Simulation summary

Task: estimate the r2SCAN+rVV10 result for amorphous C81H19 at 2.206 g/cm³ (remark: a learned potential made the glass; this method failed its lab check; its conductivities tend to be low).
Answer: Allen–Feldman thermal conductivity κAF at T = 100 K 0.421 W/(m·K), Allen–Feldman thermal conductivity κAF at T = 150 K 0.732 W/(m·K), Allen–Feldman thermal conductivity κAF at T = 200 K 1.03 W/(m·K), Allen–Feldman thermal conductivity κAF at T = 250 K 1.30 W/(m·K), Allen–Feldman thermal conductivity κAF at T = 400 K 1.88 W/(m·K) and Allen–Feldman thermal conductivity κAF at T = 500 K 2.12 W/(m·K)

Q: What does r2SCAN+rVV10 give for an amorphous solid of 6.2% H, 49.5% N, 44.3% Si by atoms, at 2.8 g/cm³ (remark: a learned potential made the glass; this method failed its lab check; its conductivities tend to be low)?
A: The Allen–Feldman thermal conductivity κAF at T = 100 K is 0.479 W/(m·K), the Allen–Feldman thermal conductivity κAF at T = 150 K is 0.764 W/(m·K), the Allen–Feldman thermal conductivity κAF at T = 200 K is 0.978 W/(m·K), the Allen–Feldman thermal conductivity κAF at T = 250 K is 1.13 W/(m·K), the Allen–Feldman thermal conductivity κAF at T = 400 K is 1.40 W/(m·K) and the Allen–Feldman thermal conductivity κAF at T = 500 K is 1.49 W/(m·K).

Task: estimate the r2SCAN+rVV10 result for non-crystalline Hf0.52Sc0.48O1.09N0.45 (remark: a learned potential made the glass; this method failed its lab check; its conductivities tend to be low).
Answer: Allen–Feldman thermal conductivity κAF at T = 100 K 0.399 W/(m·K), Allen–Feldman thermal conductivity κAF at T = 150 K 0.567 W/(m·K), Allen–Feldman thermal conductivity κAF at T = 200 K 0.695 W/(m·K), Allen–Feldman thermal conductivity κAF at T = 250 K 0.786 W/(m·K), Allen–Feldman thermal conductivity κAF at T = 400 K 0.931 W/(m·K) and Allen–Feldman thermal conductivity κAF at T = 500 K 0.975 W/(m·K)

Q: What does r2SCAN+rVV10 give for amorphous Ta32Zr31Hf25Si12 oxide (remark: a learned potential made the glass; this method failed its lab check; its conductivities tend to be low)?
A: The Allen–Feldman thermal conductivity κAF at T = 600 K is 0.859 W/(m·K).

Q: What does r2SCAN+rVV10 give for non-crystalline SiO2–B2O3 (73.4 mol% SiO2, 26.6 mol% B2O3) (remark: a learned potential made the glass; the cells have voids; this method failed its lab check; its conductivities tend to be low)?
A: The Allen–Feldman thermal conductivity κAF at T = 100 K is 0.377 W/(m·K), the Allen–Feldman thermal conductivity κAF at T = 150 K is 0.516 W/(m·K), the Allen–Feldman thermal conductivity κAF at T = 200 K is 0.618 W/(m·K), the Allen–Feldman thermal conductivity κAF at T = 250 K is 0.694 W/(m·K), the Allen–Feldman thermal conductivity κAF at T = 400 K is 0.841 W/(m·K) and the Allen–Feldman thermal conductivity κAF at T = 500 K is 0.900 W/(m·K).

Task: estimate the r2SCAN+rVV10 result for amorphous As36Ge27Te37 (remark: a learned potential made the glass; this method failed its lab check; its conductivities tend to be low).
Answer: Allen–Feldman thermal conductivity κAF at T = 600 K 0.151 W/(m·K)

Q: What does r2SCAN+rVV10 give for amorphous Ge6Se49Te45 (remark: a learned potential made the glass; this method failed its lab check; its conductivities tend to be low)?
A: The Allen–Feldman thermal conductivity κAF at T = 600 K is 0.136 W/(m·K).

Q: What does r2SCAN+rVV10 give for non-crystalline SiO1.06N0.62 (remark: a learned potential made the glass; this method failed its lab check; its conductivities tend to be low)?
A: The Allen–Feldman thermal conductivity κAF at T = 100 K is 0.438 W/(m·K), the Allen–Feldman thermal conductivity κAF at T = 150 K is 0.664 W/(m·K), the Allen–Feldman thermal conductivity κAF at T = 200 K is 0.832 W/(m·K), the Allen–Feldman thermal conductivity κAF at T = 250 K is 0.957 W/(m·K), the Allen–Feldman thermal conductivity κAF at T = 400 K is 1.18 W/(m·K) and the Allen–Feldman thermal conductivity κAF at T = 500 K is 1.26 W/(m·K).

Task: estimate the r2SCAN+rVV10 result for non-crystalline SiO2–La2O3 (89.5 mol% SiO2, 10.5 mol% La2O3) (remark: a learned potential made the glass; this method failed its lab check; its conductivities tend to be low).
Answer: Allen–Feldman thermal conductivity κAF at T = 600 K 0.871 W/(m·K)

Task: estimate the r2SCAN+rVV10 result for non-crystalline Hf0.39Zr0.36La0.25O0.94N0.62 (remark: a learned potential made the glass; this method failed its lab check; its conductivities tend to be low).
Answer: Allen–Feldman thermal conductivity κAF at T = 100 K 0.400 W/(m·K), Allen–Feldman thermal conductivity κAF at T = 150 K 0.543 W/(m·K), Allen–Feldman thermal conductivity κAF at T = 200 K 0.648 W/(m·K), Allen–Feldman thermal conductivity κAF at T = 250 K 0.723 W/(m·K), Allen–Feldman thermal conductivity κAF at T = 400 K 0.839 W/(m·K) and Allen–Feldman thermal conductivity κAF at T = 500 K 0.875 W/(m·K)

Q: What does r2SCAN+rVV10 give for non-crystalline Te75Si25 (remark: a learned potential made the glass; this method failed its lab check; its conductivities tend to be low)?
A: The Allen–Feldman thermal conductivity κAF at T = 100 K is 0.102 W/(m·K), the Allen–Feldman thermal conductivity κAF at T = 150 K is 0.107 W/(m·K), the Allen–Feldman thermal conductivity κAF at T = 200 K is 0.109 W/(m·K), the Allen–Feldman thermal conductivity κAF at T = 250 K is 0.110 W/(m·K), the Allen–Feldman thermal conductivity κAF at T = 400 K is 0.112 W/(m·K) and the Allen–Feldman thermal conductivity κAF at T = 500 K is 0.112 W/(m·K).

Task: estimate the r2SCAN+rVV10 result for non-crystalline Zr0.58Hf0.42O1.45N0.36 (remark: a learned potential made the glass; this method failed its lab check; its conductivities tend to be low).
Answer: Allen–Feldman thermal conductivity κAF at T = 100 K 0.435 W/(m·K), Allen–Feldman thermal conductivity κAF at T = 150 K 0.611 W/(m·K), Allen–Feldman thermal conductivity κAF at T = 200 K 0.742 W/(m·K), Allen–Feldman thermal conductivity κAF at T = 250 K 0.836 W/(m·K), Allen–Feldman thermal conductivity κAF at T = 400 K 0.986 W/(m·K) and Allen–Feldman thermal conductivity κAF at T = 500 K 1.03 W/(m·K)